r²SCAN predicts that FeZrBC (P4/nmm) has a Drude plasma energy ħΩ_p of 2.71 eV, a v_F,rms of 3.74 ×10⁵ m/s, a product of resistivity and mean free path of 27.1 ×10⁻¹⁶ Ω m², an ω_p,min of 2.06 eV, a maximum plasma frequency of 2.99 eV and a figure of merit ρλ along the optimal transport axis of 22.6 ×10⁻¹⁶ Ω m². r²SCAN predicts that Mo₄Sm₂O₁₅ (P1̄) has a hole mass along an axis tilted 17° from [101̄] of 16 m_0 and a hole mass along an axis tilted 7° from [101] of 46 m_0. r²SCAN predicts that Pt₂PdRh₈ (C2/m) has a R at λ = 450 nm of 77 %, a R at λ = 550 nm of 81 %, a R at λ = 633 nm of 82 % and a R at λ = 650 nm of 82 %. r²SCAN predicts that La₂ON (R3̄m) has a real part of the dielectric function at 633 nm of -1.3 and an Im(ε) at 633 nm of 0.43. r²SCAN predicts that Ga₂Ba₃Ge₄ (C2/m) has a CIE 1976 lightness of 70, a CIELAB red-green coordinate a* of -1, a CIELAB b* (+ yellow, − blue) of -3 and a C*_ab of 3. r²SCAN predicts that Ni₇Ge₄ (Imm2) has a heat of formation of -0.24 eV per atom. r²SCAN gives Al₉Cu₂Ba (I4₁/amd) an unscreened Drude ħω_p of 4.48 eV, a lowest bare plasma energy over all polarisations of 3.95 eV, a first (lowest) plasmon energy of 13.31 eV, a localized surface plasmon resonance quality factor −ε_1/ε_2 at 633 nm of 1.0, a total solar absorptance of an opaque surface of 22 % and a luminous transmittance of a 10 nm thick film of 15 %. r2SCAN shifted to the HSE06 gap predicts that Ca3MgO4 (Pmmm) has a photon energy at which the direct absorption coefficient reaches 1 μm⁻¹ of 6.00 eV, a calculated onset energy in excess of the band gap E_g of 0.38 eV, a photon energy at which the direct absorption coefficient reaches 10 μm⁻¹ of 6.30 eV, an α_direct at λ = 589 nm of 0.00 per μm and an ideal solar cell efficiency for a 0.5 μm thick absorber with direct absorption only of 0.0 %. r²SCAN gives Ni₁₂Mn₃Si (P4/mmm) a d ln μ/d ln V of the magnetic moment μ of 0.65 and a bulk modulus under hydrostatic loading of 197 GPa. r²SCAN predicts that ZnAl2S4 (I-42m) has an electron effective mass for density of states calculations of 0.94 m_0, a CB effective density of states at 300 K of 2.3e+19 cm^-3, an energy separation to the next conduction band of 0.00 eV, a hole effective mass of 1.1 m_0, a valence-band density-of-states effective mass of 6.8 m_0 and an effective density of states in the valence band at 300 K of 4.5e+20 cm^-3. r²SCAN gives AlZn₁₁La (C2/m) a volume of 15.9 Å³ per atom. r2SCAN+rVV10 gives Sc₂OCl₂ (C2/m) an electron effective mass m* (in-plane) of 5.0 m_0, an electron effective mass for density of states calculations of 4.7 m_0, a CB effective density of states at 300 K of 2.6e+20 cm^-3, a separation between the lowest conduction band and the next one of the same spin of 0.03 eV, an E_CBM(opposite spin) − E_CBM of 0.09 eV and a hole effective mass of 2.9 m_0.